DFT results

adsorbate-free Cu(111) against model SiOCH (methylated a-SiO₂, 2.8 Si-bound CH₃ and 1.4 OH per square nanometre), initial uptake of HfCl4 after the inhibitor acetic acid (100 Pa; a layer with a one-molecule gap in each cell wherever it stays, which leaves SiOCH with none), p_precursor = 10 Pa by transition-state theory on optB88-vdW//r2SCAN+rVV10 (no better than guessing on published processes) (remark: r2SCAN+rVV10 missed its lab check on sticking probabilities; first steps on ideal surfaces, not a film's selectivity; one patch of a glass that a learned potential made; the limits are for a further step that takes 1 s or no time; the slab may have a lower form; this approach missed its lab check on selectivity; uptake on Cu(111) is rough) → lower limit of log10 of the uptake rate on Cu(111) over that on SiOCH (350 °C) -2.4, upper limit of log10 of the uptake rate on Cu(111) over that on SiOCH (350 °C) 1.1